According to HSE06, Re3Si [Pm-3n, no. 223] has a volume of 14.0 Å³/atom.
At the PBEsol level, BeMn3O6 [R3, no. 146] shows a formation enthalpy of -1.90 eV/atom.
According to r2SCAN+rVV10, CaTlInBr4 [Cm, no. 8] has an orientationally averaged effective hole mass (harmonic average) of 1.541 m₀ and an E_mix (ref. CaTl2Br4 and CaIn2Br4, both C2/m) of 1.690 meV atom⁻¹.
At the PET-OMAD-S (machine-learned potential) level, magnesium metagermanate [C2/m, no. 12] shows a Voigt–Reuss–Hill shear modulus of 79.29 GPa, an E_VRH of 196.1 GPa, a ν_H of 0.237, a v_L (polycrystal) of 7.214 km/s, a transverse wave speed c_T in a polycrystalline solid of 4.236 km/s and a Debye characteristic temperature from elastic data of 630.7 K. Experiment gives MgGeO3 (ilmenite structure, R-3) a longitudinal speed of sound of 7.97 km/s (polycrystal) and a transverse speed of sound of 4.21 km/s (polycrystal).
According to r2SCAN+D3(BJ)-ATM, Bi3SbO2Se4 [Cm] (remark: doubtful: it includes the strain energy of another functional's geometry) has a formation enthalpy of -0.67 eV/atom.
According to r2SCAN, rock-salt TiN [Fm-3m] (+1.2% shear strain between [001] and [110]) has an avg. NN distance r_NN of 2.116 Å, a distance from nitrogen to the closest atom in its first coordination shell of 2.116 Å and a distance from N to its farthest first-shell neighbor of 2.116 Å.
At the LDA level, Pb2HgSeTe2 [Imm2, no. 44] shows a calculated energy band gap of 0.00 eV.
According to PBEsol, Y3CoAl3Si2 [P-62m, no. 189] has a bulk modulus B_0 of 102 GPa.